At the PBEsol ΔSCF on r2SCAN+rVV10 geometries level, a C atom (in C4H13HfO4; bonded to 3 H and O; C-O 1.44 Å) of reacted Hf(OMe)4 (turned into C4H13HfO4 (with H from the slab, on O)) on a-SiO2 with 2.1 OSiMe3/nm² and 2.1 OH/nm² (coverage = 0.69/nm2) (remark: not checked against measurements; one small patch, and a learned potential made the glass; the surface is metastable, as it has a lower form; other products may be lower) shows a core-level C 1s binding-energy shift (relative to C bonded to 3 H and O in gaseous Hf(OMe)4) of -0.52 eV.